First-principles data

crystal	symmetry	case	functional	remark	result
Au4 V1	Fmmm	neutral gold monovacancy (next to 12 Au), 30-atom supercell, V-rich conditions	MACE-MPA-0 (machine-learned potential)	-	formation energy 0.45 eV
La1 Ru2 Sb2	P4/nmm	-	hybrid DFT (HSE06)	-	density of states within about 0.4 eV of the Fermi level 0.473 states/eV per atom
Ca2 La1 Mg3	P4/mmm	strontium replacing lanthanum, substitution level 1/4	DFT-PBEsol	-	substitution energy 0.16 eV
Co3 Nb1 Ru3 Ta1	P-4m2	iridium replacing ruthenium (next to 4 Co, 4 Nb and 4 Ru), 8.33% Ir substitution	DFT-PBEsol	-	density of states within about 0.4 eV of the Fermi level 1.081 states/eV per atom
Cu2 Fe1 Se4 Si1	Fmm2	antimony replacing silicon, substitution level 1/4	BEEF-vdW	doubtful	net spin moment of the cell 0.314 μB; largest spin moment on one atom 3.067 μB
Y5C	R-3m	N substituting for C, 1 in 4	hybrid DFT (HSE06)	-	density of states within about 0.4 eV of the Fermi level 0.939 states/eV per atom
Cd5 Hg1 Se4 Te2	Cm	neutral selenium monovacancy (site 4 of 4), 36-atom host supercell, chemical potentials taken from the elemental phases	PET-OMat-S (machine-learned potential)	-	formation energy 2.45 eV
As2 Ni4 Sb2 Zr3	Fmm2	neutral nickel-on-zirconium antisite defect (10-fold site), 33-atom host supercell, chemical potentials taken from the elemental phases	DFT (r2SCAN)	-	formation energy 3.93 eV